{"formula": "PbPo", "sg": "Fm-3m", "case": "(211) surface", "xc": "r2SCAN+rVV10", "surface energy per unit area [J m⁻²]": 0.45}
{"formula": "(100) CrMnAlC surface", "sg": "Pmma, No. 51", "xc": "r2SCAN", "surface energy per unit area [J m⁻²]": 2.06}
{"formula": "(11-22) NbWFe4 surface", "sg": "P63mc, No. 186", "xc": "PBEsol", "surface energy per unit area [J m⁻²]": 3.35}
{"formula": "(100) LTT Pr2NiO4 surface", "xc": "r2SCAN+U", "remark": "may be polar", "surface energy per unit area [J m⁻²]": 2.22}
{"formula": "(11-20) Co8AlSi4 surface", "sg": "R-3m, No. 166", "xc": "r2SCAN", "surface energy per unit area [J m⁻²]": 1.89}
{"formula": "As2Se2S", "sg": "C2/m", "case": "(401) surface", "xc": "r2SCAN+rVV10", "surface energy per unit area [J m⁻²]": 0.21}
{"formula": "(11-20) Ru3B surface", "sg": "R-3c, No. 167", "xc": "r2SCAN", "surface energy per unit area [J m⁻²]": 2.07}
{"formula": "Na2Se2O7", "sg": "P-1", "case": "(011) surface", "xc": "r2SCAN", "surface energy per unit area [J m⁻²]": 0.24}
{"formula": "BeH(BH4)", "sg": "I212121", "case": "(010) surface", "xc": "r2SCAN", "surface energy per unit area [J m⁻²]": 0.22}
{"formula": "(01-12) Cs6O(NO3)(N3)3 surface", "sg": "R-3c, No. 167", "xc": "r2SCAN+rVV10", "remark": "perhaps lowered by a distortion", "surface energy per unit area [J m⁻²]": 0.17}
{"formula": "(11-21) NbN surface", "sg": "P-62m, No. 189", "xc": "PBEsol", "surface energy per unit area [J m⁻²]": 2.81}
{"formula": "(0001) ordered K0.5Li0.5MgSb surface", "sg": "P-3m1, No. 164", "xc": "r2SCAN", "remark": "may be polar", "surface energy per unit area [J m⁻²]": 0.64}
{"formula": "(11-2) NdTh2Sb3Te surface", "sg": "Cc, No. 9", "xc": "r2SCAN+rVV10", "surface energy per unit area [J m⁻²]": 1.00}
{"formula": "(111) Co3RhIn4 surface", "sg": "Im-3m, No. 229", "xc": "r2SCAN", "surface energy per unit area [J m⁻²]": 1.36}
{"formula": "(111) KSrTiRuO6 surface", "sg": "Pmmm, No. 47", "xc": "r2SCAN", "surface energy per unit area [J m⁻²]": 1.46}
{"formula": "(11-1) Nd2TiVO6 surface", "sg": "C2/m, No. 12", "xc": "r2SCAN", "remark": "may be polar", "surface energy per unit area [J m⁻²]": 1.54}